1. Ti3WB4 (Pmmm): r2SCAN ρ_calc 7.40 g cm⁻³, cohesive energy per atom 6.69 eV per atom, density of states at the Fermi energy 0.432 per eV per atom
2. LuBO3 (P31): r2SCAN ρ_calc 7.51 g cm⁻³, E_hull (compound itself excluded from the hull) 88 meV/atom, cohesive energy per atom 7.05 eV per atom [experiment: LuBO3 (phase not stated): density = 6.9 g/cm³]
3. Ni3Be2ZnGe (Cmcm): r2SCAN ρ_calc 7.32 g cm⁻³, E_hull (compound itself excluded from the hull) 66 meV/atom, cohesive energy per atom 4.13 eV per atom, density of states at the Fermi energy 0.46 per eV per atom
4. YB2C2 (P4/mbm): r2SCAN ρ_calc 4.38 g cm⁻³, cohesive energy per atom 6.88 eV per atom, density of states at the Fermi energy 0.182 per eV per atom
5. RuC3O3Br2 (C2/m): r2SCAN+rVV10 ρ_calc 3.37 g cm⁻³, E_hull (compound itself excluded from the hull) 48 meV/atom, cohesive energy per atom 5.36 eV per atom
6. LaSc26Bi13 (Amm2): r2SCAN+rVV10 ρ_calc 6.70 g cm⁻³, E_hull (compound itself excluded from the hull) 18 meV/atom, cohesive energy per atom 4.33 eV per atom, density of states at the Fermi energy 0.69 per eV per atom
7. Nb8CoSi3 (P4/mcc): r2SCAN ρ_calc 7.62 g cm⁻³, E_hull (compound itself excluded from the hull) 21 meV/atom, cohesive energy per atom 6.34 eV per atom, density of states at the Fermi energy 0.63 per eV per atom
8. Ga4Ti3O12 (C2/m): r2SCAN ρ_calc 4.93 g cm⁻³, E_hull (compound itself excluded from the hull) 9 meV/atom, cohesive energy per atom 5.80 eV per atom
9. Ta4Ni2O (Fd-3m): r2SCAN ρ_calc 14.81 g cm⁻³, E_hull (compound itself excluded from the hull) 64 meV/atom, cohesive energy per atom 7.04 eV per atom, density of states at the Fermi energy 0.24 per eV per atom
10. LuB3 (Amm2): r2SCAN ρ_calc 8.30 g cm⁻³, cohesive energy per atom 6.32 eV per atom, density of states at the Fermi energy 0.145 per eV per atom
11. BeTiN2 (Pna21): r2SCAN+rVV10 ρ_calc 3.67 g cm⁻³, E_hull (compound itself excluded from the hull) 101 meV/atom, cohesive energy per atom 6.05 eV per atom
12. Nb2PS (P-6m2): r2SCAN ρ_calc 6.53 g cm⁻³, E_hull (compound itself excluded from the hull) 22 meV/atom, cohesive energy per atom 5.94 eV per atom, density of states at the Fermi energy 0.49 per eV per atom
13. Zr3Te (I-4): r2SCAN ρ_calc 7.25 g cm⁻³, E_hull (compound itself excluded from the hull) -20 meV/atom, cohesive energy per atom 5.41 eV per atom, density of states at the Fermi energy 0.70 per eV per atom
14. BeGeN2 (Pna21): r2SCAN ρ_calc 4.93 g cm⁻³, E_hull (compound itself excluded from the hull) -166 meV/atom, cohesive energy per atom 5.05 eV per atom
15. Hf8CoSi3 (P422): r2SCAN ρ_calc 11.79 g cm⁻³, E_hull (compound itself excluded from the hull) 61 meV/atom, cohesive energy per atom 6.40 eV per atom, density of states at the Fermi energy 0.63 per eV per atom
16. Hf2GaN (P63/mmc): r2SCAN ρ_calc 11.90 g cm⁻³, E_hull (compound itself excluded from the hull) 46 meV/atom, cohesive energy per atom 6.30 eV per atom, density of states at the Fermi energy 0.29 per eV per atom